DFT results

compound; space group; case; method; result
Ag₂GeS₂Te; Imm2, No. 44; -; PBE0-1/3; calculated Eg^dir 2.238 eV
HfNbS₄; P3̄m1, No. 164; on the lattice of HfNbSe4; r2SCAN+rVV10; "mean nearest-neighbour (NN) spacing 2.539 Å; S-site bond length averaged over the 3 nearest neighbours 2.539 Å"
Ir3Co; I4/mmm; -2% uniaxial strain along [001]; OFR2; magnetization M 0.44 Bohr magnetons per atom
CrHf₂Pd; Fm3̄m, No. 225; -; DFT-PBEsol; incompressibility 170 GPa